Simulation summary

DFT-r2SCAN gives ScRh$_{2}$Cd [Fm-3m] a magnetic moment per atom of 0.00 μB per atom.
G0W0 with the Bethe-Salpeter equation (from r2SCAN) gives α-Y$_{2}$TiO$_{5}$ (remark: estimated for the indirect exciton, with the direct one at 4.95 eV) a calculated optical band gap (G0W0-BSE) of 4.77 eV.
r2SCANh predicts that Mg8Ge8As12P3N [C2] has a magnetic moment per atom of 0.00 μB per atom.
DFT-r2SCAN gives Y$_{3}$Si$_{2}$(100) [P4/mbm] a surface energy γ of 1.29 J m-2.
DFT-HSE06 gives NaInSe$_{2}$ [R-3m] a calculated E$_{g}$^dir of 2.14 eV, a calculated band gap including spin-orbit coupling of 1.83 eV, a crystal density of 5.08 g/cc and a formation energy with respect to competing phases of 24 meV per atom.
HSEsol predicts that PbGa$_{2}$Te$_{2}$Se$_{2}$ [Pccn] (non-spin-polarized) has an E$_{form}$ of -0.54 eV/atom.
DFT-r2SCAN gives CaAl$_{2}$O$_{4}$ [P2$_{1}$] (remark: without LO-TO splitting) a highest optical phonon frequency at Γ of 895 cm⁻¹.
DFT-r2SCAN predicts that InNb$_{3}$O$_{9}$ [Cc] has a magnetic moment per atom of 0.00 μB per atom.
RPBE gives beta-MnB(210) a RPBE ΔE$_{ads}$(*O) of -0.779 eV.
optB86b-vdW predicts that PbTe3 [P21/m] has a mean atomic volume of 35.1 Å³ per atom.
DFT-r2SCAN predicts that BaAg$_{2}$SnS$_{4}$(001) [I222] has a surface energy γ of 0.32 J m-2.
DFT-r2SCAN predicts that Hf$_{2}$Zn$_{3}$Al [Pmm2] has a modulus of elasticity in shear of 88 GPa and a tensile modulus of 214 GPa.